We ran HSE12 on W_Ti (site 2 of 3) in HfN4Ti3 (space group C2/m, #12) (site fraction 1/18) and found that its density of states within about 0.4 eV of the Fermi level is 0.290 states/eV per atom.